First-principles data

## RuPt2CuAl2 (P-4m2), neutral Cu-on-Pt antisite, 24-atom cell
DFT (r2SCAN) results
density of electronic states g(E) within roughly 0.4 eV on either side of the Fermi level: 0.621 states/eV per atom